Crystal; Space group; Case; Theory; Remark; Classical capture barrier from the configuration-coordinate curves (electron capture at charge -2) [eV]; Marcus capture barrier (electron capture at charge -2) [eV]
monoclinic HfO2; P2_1/c; Re_Hf center, spin-polarized, total moment 3 μB at charge state -2 and 2 μB at charge state -3, not the lowest-energy structure but a metastable one at charge state -3; HISS; "one charge is never the lowest (negative U); the spin is unsure; such barriers missed their lab check, and real ones can be far lower"; 0.14; 0.15